Simulation summary

surface-hydroxylated m-HfO2(-111) (2.3 OH_t and 2.3 OH_br per nm²), surface Hf atom (bonded to 6 O, and to N of the adsorbate; 1.8 Å below the adsorbate-free surface's top heavy atom; one of 2 alike) beside the adsorbed product of the step O-H* + HfCp(NMe2)3 → O-Hf(C5H5)(NMe2)2* + HNMe2, surface concentration Γ = 0.76 nm⁻²
functional: PBEsol ΔSCF on r²SCAN+rVV10 geometries
remark: its lab check passed, but had no case like this; its calibration, in a metal, may not carry over; the product may have lower forms; less sure for a transition metal in a compound
Hf 4f7/2 XPS binding energy referred to the vacuum level of the surface before adsorption and calibrated to a single measured peak: 20.97 eV